Computed values

Crystal & Space group & Case & Method & Cubic forces at classical thermal displacements percent of harmonic & Four phonon percent of heat carrying phonons scattering & Tunnelling percent of conductivity \\
\hline
AgIn5S4Se4 & P-42m, No. 111 & at 600 K & r²SCAN+rVV10 & 28 & 38 & 20 \\